Simulation summary

methyl-terminated amorphous SiO2 with residual OH (2.8 Si-CH3 and 1.4 OH per nm²), a model of SiOCH, bis(2,4-dimethylpentadienyl)ruthenium adsorbed on a full inhibitor layer of (dimethylamino)trimethylsilane (bound by SiMe3(NMe2) + H* → SiC3H9* + C2H7N; 0.7 per nm²), 1.45 nm² of surface per supercell; transition-state theory on r2SCAN+rVV10 (remark: not checked against measurements; one patch of a glass that a learned potential made; the slab may have a lower form; with estimated vibrations); log10 of the rate constant of molecular desorption in s⁻¹ (150 °C): 12.4
low-density non-crystalline InGaZnO4 (mass density 4.75 g/cm³), O atom (bonded to 1 In and 2 Ga at 1.89 to 2.12 Å), quenched, defect-free, sample ID 5; HSE06 on r2SCAN geometries (remark: such values missed their lab check; a learned potential made the glass); quadrupole coupling C_Q of ¹⁷O: 5.21 MHz